Simulation summary

Crystal & Symmetry & Functional & Excess enthalpy over a mechanical mixture of P3m1 MgHg$_2$STe$_2$ and P3m1 MgHg$_2$SSe$_2$ [meV/atom] \\
\hline
Hg2MgSSeTe & Cm, No. 8 & r2SCAN & 2.326 \\